{"compound": "HfO₂(1̄11) (monoclinic, clean surface)", "system": "surface Hf atom (bonded to 6 O and H; 1.4 Å below the adsorbate-free surface's top heavy atom) beside intact adsorbed SiHMe3, 0.76 nm⁻² coverage", "method": "PBEsol ΔSCF on r2SCAN+rVV10 geometries", "remark": "its lab check passed, but had no case like this; its calibration, in a metal, may not carry over; less sure for a transition metal in a compound", "core-level Hf 4f7/2 binding energy (from the vacuum level of the adsorbate-free surface, calibrated to one measured line) [eV]": 21.27}